In-Ga-Zn oxide (amorphous, 5:1:6 metal atomic ratio), O atom (bonded to 1 In and 3 Zn; 3.56 Å from the defect) at an O vacancy holding two H (charge 0; as two H on metals; the missing O was bonded to 2 In and 1 Ga; nearest metals Ga at 1.8 Å, In at 2.1 Å, Zn at 3.0 Å, In at 3.2 Å and Zn at 3.4 Å); HSE06 on r2SCAN geometries (remark: such values missed their lab check; a learned potential made the glass; includes a lasting rearrangement of the glass); C_Q(¹⁷O): 1.77 MHz
a-InGaZnO4 cooled at a rate of 270 × 10¹² K/s, O atom (bonded to 2 Ga and 1 Zn; 3.63 Å from the defect) at interstitial H (charge -1; as a hydroxyl; nearest metals Ga at 2.2 Å, Ga at 2.3 Å, Ga at 2.6 Å, Zn at 2.7 Å and Ga at 2.8 Å); HSE06 on r2SCAN geometries (remark: such values missed their lab check; a learned potential made the glass; metals trap two of the electrons, and in HSE06 such forms are almost never as stable as charge +1; includes a lasting rearrangement of the glass); C_Q(¹⁷O): 3.97 MHz
amorphous Ga2O3, O atom (bonded to 3 Ga; 3.02 Å from the defect) at an O vacancy (charge +2; the missing O was bonded to 3 Ga; nearest metals Ga at 2.2 Å, Ga at 2.4 Å, Ga at 2.7 Å, Ga at 3.4 Å and Ga at 3.5 Å); r2SCAN (remark: such values missed their lab check; a learned potential made the glass); C_Q(¹⁷O): 5.06 MHz; quadrupole asymmetry parameter η: 0.65
In-Ga-Zn oxide (amorphous, 3:2:1 metal atomic ratio), O atom (bonded to 1 In, 1 Ga and 1 Zn; 3.63 Å from the defect) at an O vacancy holding one H (charge -1; as H on metal; the missing O was bonded to 2 In and 1 Zn; nearest metals In at 2.0 Å, Zn at 2.3 Å, In at 2.5 Å, Ga at 2.8 Å and Ga at 3.4 Å); HSE06 on r2SCAN geometries (remark: such values missed their lab check; a learned potential made the glass; it may ionize in a larger cell; metals trap two of the electrons, and in HSE06 such forms are almost never as stable as charge +1; the sign means little, as η is near 1); C_Q(¹⁷O): 3.68 MHz
In-Ga-Zn oxide (amorphous, 5:1:3 metal atomic ratio), O atom (bonded to 2 In and 2 Zn; 3.38 Å from the defect) at interstitial H (charge +1; as a hydroxyl; nearest metals Ga at 2.4 Å, Zn at 2.5 Å, Zn at 2.6 Å, Zn at 3.1 Å and Ga at 3.2 Å); LAK on r2SCAN geometries (remark: such values missed their lab check; a learned potential made the glass; includes a lasting rearrangement of the glass); C_Q(¹⁷O): 2.55 MHz
amorphous In-Ga-O with In:Ga = 1:1, O atom (bonded to 2 In and 1 Ga; 3.68 Å from the defect) at an O vacancy holding two H (charge 0; as two H on metals; the missing O was bonded to 2 In and 1 Ga; nearest metals Ga at 1.9 Å, In at 2.1 Å, In at 2.2 Å, Ga at 3.6 Å and In at 3.7 Å); r2SCAN (remark: such values missed their lab check; a learned potential made the glass); C_Q(¹⁷O): 6.46 MHz; quadrupole asymmetry parameter η: 0.20
In-Ga-Zn oxide (amorphous, 1:1:2 metal atomic ratio), O atom (bonded to 4 In; 3.52 Å from the defect) at an O vacancy holding one H (charge +1; as H on metal; the missing O was bonded to 2 In and 2 Zn; nearest metals Zn at 1.9 Å, In at 2.1 Å, In at 2.5 Å, Zn at 3.0 Å and Ga at 3.4 Å); HSE06 on r2SCAN geometries (remark: such values missed their lab check; a learned potential made the glass); C_Q(¹⁷O): -2.15 MHz
In-Ga-Zn oxide (amorphous, 4:1:1 metal atomic ratio), O atom (bonded to 2 In and 1 Ga; 3.73 Å from the defect) at interstitial H (charge -1; as a hydroxyl; nearest metals Ga at 2.4 Å, In at 2.6 Å, In at 2.7 Å, In at 2.8 Å and In at 3.2 Å); r2SCAN (remark: such values missed their lab check; a learned potential made the glass; metals trap two of the electrons, and in HSE06 such forms are almost never as stable as charge +1; includes a lasting rearrangement of the glass); C_Q(¹⁷O): 5.81 MHz; quadrupole asymmetry parameter η: 0.46
In-Ga-Zn oxide (amorphous, 1:3:6 metal atomic ratio), O atom (bonded to 1 Ga and 3 Zn; 2.79 Å from the defect) at an O vacancy holding two H (charge +2; as one H on metal and a hydroxyl; the missing O was bonded to 1 Ga and 3 Zn; nearest metals Ga at 1.7 Å, Zn at 2.0 Å, Zn at 2.1 Å, Zn at 2.4 Å and Ga at 3.3 Å); r2SCAN (remark: such values missed their lab check; a learned potential made the glass; includes a lasting rearrangement of the glass); C_Q(¹⁷O): -2.26 MHz; quadrupole asymmetry parameter η: 0.18
In-Ga-Zn oxide (amorphous, 2:2:1 metal atomic ratio), O atom (of a hydroxyl; neighbours Ga at 2.08 Å (which has 5 O), In at 2.23 Å (6 O), In at 2.33 Å (5 O); H at 0.973 Å; 0.97 Å from the defect) at interstitial H (charge +1; as a hydroxyl; nearest metals Ga at 2.5 Å, In at 2.7 Å, Ga at 2.8 Å, Zn at 2.8 Å and In at 2.9 Å); r2SCAN (remark: such values missed their lab check; a learned potential made the glass); C_Q(¹⁷O): -6.57 MHz; quadrupole asymmetry parameter η: 0.16
amorphous In-Zn-O with In:Zn = 1:1, O atom (of a hydroxyl; neighbours Zn at 2.04 Å (which has 4 O), In at 2.21 Å (6 O), In at 2.25 Å (6 O); H at 1.008 Å; 1.01 Å from the defect) at interstitial H (charge +1; as a hydroxyl; nearest metals In at 2.3 Å, Zn at 2.5 Å, In at 2.6 Å, In at 2.6 Å and In at 2.9 Å); HSE06 on r2SCAN geometries (remark: such values missed their lab check; a learned potential made the glass; the sign means little, as η is near 1); C_Q(¹⁷O): 3.91 MHz; quadrupole asymmetry parameter η: 0.64
In-Ga-Zn oxide (amorphous, 1:2:1 metal atomic ratio), O atom (bonded to 2 Ga and 1 Zn at 1.91 to 1.98 Å), melt-quench model no. 1, without defects; r2SCAN (remark: such values missed their lab check; a learned potential made the glass); C_Q(¹⁷O): 3.50 MHz; quadrupole asymmetry parameter η: 0.18
amorphous In-Ga-Zn oxide (In:Ga:Zn = 10:1:1), O atom (bonded to 3 In; 2.81 Å from the defect) at an O vacancy holding one H (charge +1; as H on metal; the missing O was bonded to 3 In; nearest metals In at 2.0 Å, In at 2.3 Å, In at 2.4 Å, In at 3.1 Å and In at 3.6 Å); LAK on r2SCAN geometries (remark: such values missed their lab check; a learned potential made the glass); C_Q(¹⁷O): 3.87 MHz
amorphous In2O3, O atom (bonded to 4 In at 2.05 to 2.28 Å), melt-quench model no. 2, without defects; HSE06 on r2SCAN geometries (remark: such values missed their lab check; a learned potential made the glass); C_Q(¹⁷O): -2.35 MHz
In-Ga-Zn oxide (amorphous, 2:3:1 metal atomic ratio), O atom (bonded to 2 In and 2 Zn; 3.50 Å from the defect) at an O vacancy holding one H (charge -1; as H on metal; the missing O was bonded to 2 In, 1 Ga and 1 Zn; nearest metals In at 1.5 Å, In at 1.8 Å, In at 2.6 Å, In at 2.8 Å and Ga at 3.4 Å); r2SCAN (remark: such values missed their lab check; a learned potential made the glass; metals trap two of the electrons, and in HSE06 such forms are almost never as stable as charge +1; the sign means little, as η is near 1); C_Q(¹⁷O): 1.36 MHz; quadrupole asymmetry parameter η: 0.90
In-Ga-Zn oxide (amorphous, 2:1:1 metal atomic ratio), O atom (bonded to 2 In and 2 Zn; 3.63 Å from the defect) at an O vacancy (charge 0; the missing O was bonded to 2 In and 2 Zn; nearest metals In at 1.3 Å, In at 1.8 Å, Zn at 2.3 Å, Zn at 2.7 Å and Ga at 3.5 Å); r2SCAN (remark: such values missed their lab check; a learned potential made the glass; includes a lasting rearrangement of the glass); C_Q(¹⁷O): -1.82 MHz; quadrupole asymmetry parameter η: 0.32